Simulation summary

r2SCAN+rVV10 predicts that ZrO$_{2}$:Sc,W (6.25 and 3.12 cat%, respectively) in the monoclinic P21/c phase (fully relaxed Zr$_{29}$Sc$_{2}$WO$_{64}$ supercell, one special quasi-random structure) (remark: not checked against measurements) has a relative energy with respect to the ferroelectric Pca2_1 phase of -33.3 meV per formula unit.
DFT (PBEsol) predicts that antipolar orthorhombic ZrO$_{2}$ (Pbca) with 3.12% of the cations replaced by La and 1.56% of the anions by Cl (fully relaxed Zr$_{31}$LaO$_{63}$Cl supercell, one special quasi-random structure) (remark: not checked against measurements) has a relative energy with respect to the ferroelectric Pca2_1 phase of -13.5 meV per formula unit.
DFT (PBEsol) predicts that non-polar orthorhombic (Pbcn) Hf0.5Zr0.5O2 with Zn on 3.12% of the cation sites and W on 3.12% of the cation sites (stress-free, one quasi-random Hf15Zr15ZnWO64 cell) (remark: not checked against measurements) has a relative energy with respect to the ferroelectric Pca2_1 phase of 65.2 meV per formula unit.
HSE06 on r2SCAN+rVV10 geometries gives antipolar Pbca-HfO$_{2}$ with 6.25% of the host cations replaced by potassium and 4.69% of the oxygen sites left vacant to compensate (fully relaxed Hf$_{30}$K$_{2}$O$_{61}$ supercell, one special quasi-random structure) (remark: not checked against measurements; the polar phase is strongly distorted) a relative energy with respect to the ferroelectric Pca2_1 phase of -27.0 meV per formula unit.
HSE06 on r2SCAN+rVV10 geometries predicts that monoclinic (P21/c) HfO2 with Y on 9.38% of the cation sites and V on 9.38% of the cation sites (stress-free, one quasi-random Hf26Y3V3O64 cell) (remark: not checked against measurements) has a relative energy with respect to the ferroelectric Pca2_1 phase of -33.1 meV per formula unit.
r2SCAN meta-GGA predicts that antipolar orthorhombic (Pbca) HfO2 with Tm on 12.5% of the cation sites and compensating vacancies on 3.12% of the O sites (stress-free, one quasi-random Hf28Tm4O62 cell) (remark: not checked against measurements) has a relative energy with respect to the ferroelectric Pca2_1 phase of -3.6 meV per formula unit.
r2SCAN meta-GGA gives barium-doped tetragonal Hf$_{0.25}$Zr$_{0.75}$O$_{2}$ (space group P42/nmc) with Ba on 6.25% of its cation sites and compensating vacancies on 3.12% of its O sites (fully relaxed Zr$_{23}$Hf$_{7}$Ba$_{2}$O$_{62}$ supercell, one special quasi-random structure) (remark: the same calculation in r2SCAN+rVV10 missed its lab check; the tetragonal cell is distorted, and is tetragonal only on average) a relative energy with respect to the ferroelectric Pca2_1 phase of 4.6 meV per formula unit.
HSE06 on r2SCAN+rVV10 geometries predicts that monoclinic P21/c Hf$_{0.75}$Zr$_{0.25}$O$_{2}$ with 6.25% cation-site Ga doping and 1.56% of O sites vacant for charge compensation (fully relaxed Hf$_{23}$Zr$_{7}$Ga$_{2}$O$_{63}$ supercell, one special quasi-random structure) (remark: not checked against measurements) has a relative energy with respect to the ferroelectric Pca2_1 phase of -65.7 meV per formula unit.
HSE06 on r2SCAN+rVV10 geometries predicts that non-polar orthorhombic (Pbcn) HfO2 with Cr on 12.5% of the cation sites and compensating vacancies on 3.12% of the O sites (stress-free, one quasi-random Hf28Cr4O62 cell) (remark: not checked against measurements) has a relative energy with respect to the ferroelectric Pca2_1 phase of -21.6 meV per formula unit.
HSE06 on r2SCAN+rVV10 geometries gives antipolar orthorhombic ZrO$_{2}$ (Pbca) with 12.5% of the cations replaced by Gd and 6.25% of the anions by F (fully relaxed Zr$_{28}$Gd$_{4}$O$_{60}$F$_{4}$ supercell, one special quasi-random structure) (remark: not checked against measurements) a relative energy with respect to the ferroelectric Pca2_1 phase of -5.5 meV per formula unit.
DFT-LDA gives tetragonal (P42/nmc) ZrO2 with Al on 6.25% of the cation sites and Cl on 3.12% of the anion sites (stress-free, one quasi-random Zr30Al2O62Cl2 cell) (remark: the same calculation in r2SCAN+rVV10 missed its lab check) a relative energy with respect to the ferroelectric Pca2_1 phase of -9.5 meV per formula unit.
r2SCAN meta-GGA predicts that tetragonal (P42/nmc) HfO2 with Si on 3.12% of the cation sites and Ti on 3.12% of the cation sites (stress-free, one quasi-random Hf30SiTiO64 cell) (remark: the same calculation in r2SCAN+rVV10 missed its lab check; the tetragonal cell is distorted, and is tetragonal only on average) has a relative energy with respect to the ferroelectric Pca2_1 phase of 15.3 meV per formula unit.